## NaTl-type LiZn (space group No. 227), monocrystalline with (001) top facet, current flow along [110], zero surface specularity
r²SCAN + a Boltzmann size-effect model results
remark: not checked against measurements; its bulk resistivity comes from a calculation that missed its lab check
thin-film resistivity at 295 K (5 nm thick): 15.8 μΩ cm
thin-film resistivity at 295 K (10 nm thick): 11.7 μΩ cm
thin-film resistivity at 295 K (20 nm thick): 9.40 μΩ cm